Calculated properties

r²SCAN predicts that LaYNi2B2N2 [P4mm] has an absorptive part of the interband relative permittivity at 3 eV of 8.3 and an absorptive part of the interband relative permittivity at 5 eV of 5.2.